Calculated properties

NH$_2$/H-terminated AlN(10$\bar{1}$0) (one NH$_2$ on each surface Al, one H on each surface N), band of the less bonded N-H stretch of hydrogen-bonded NH2 bonded to Al (one mode per cell) at the reacting site after the step N-H* + HfCl4 → N-HfCl3* + HCl, cell area 0.9 nm² by rev-vdW-DF2 (remark: the product may have lower forms) => harmonic vibrational wavenumber ν̃ 3463 1/cm
hexagonal GaN, nearest-neighbor $\mathrm{Vac_{N}}$–$\mathrm{Mn_{Ga}}$ pair, charge 0, spin 5/2, about Cs symmetry, nucleus: Mn with 3 N at 2.06 Å, part of the defect and with the most spin by HSE06 (remark: transition-metal guests' couplings missed their lab check; the orbital term is left out, and may be large) => lowest-magnitude ⁵⁵Mn principal HFCC A$_{ii}$ -79.2 MHz, intermediate-magnitude principal value of the ⁵⁵Mn hyperfine tensor -79.4 MHz, largest-magnitude principal value of the ⁵⁵Mn hyperfine tensor -93.3 MHz, core contribution to the isotropic hyperfine coupling A$_{iso}$(⁵⁵Mn) -222 MHz
solid Sn(C5H8NS2)(tBu)2Cl (C5H8NS2 has SMILES S=C([S-])N1CCCC1), molecular crystal, space group P21/c, 8 formula units per primitive cell, an ordered model of a disordered crystal by rev-vdW-DF2 => density ρ 1.562 g/cm3, unique-axis cell parameter 24.965 Å
(0001) surface of β-Si$_3$N$_4$ covered with NH$_2$ (6.0 nm⁻²) and NH (6.0 nm⁻²), reaction N-SiH(NMe2)2* + NH2 → N-SiH(NMe2)(NMeCH2)* + NH3 (hydrogen abstraction by a radical; following N-H* + SiH(NMe2)3 → N-SiH(NMe2)2* + HNMe2; the grafted Si is bonded to one NH of the surface), 1.50 nm² supercell by rev-vdW-DF2//r²SCAN+rVV10 (remark: not checked against measurements) => energy of the separated products relative to the separated reactants -0.84 eV, ΔE$_{rxn}$ from separated reactants to products still adsorbed on the surface -1.03 eV, energy change on desorption of the product molecule (adsorbed → gas) 0.18 eV